Within PET-MAD (a learned potential), the Si diffusion step along Si(0)-Si(II)-O at the Si(001)-SiO2 boundary (structure A, entry 22, 2.38 Å Si-Si bond, 139° Si-O-Si angle) is found to have a formation energy with respect to the atom in crystalline silicon of 3.67 eV.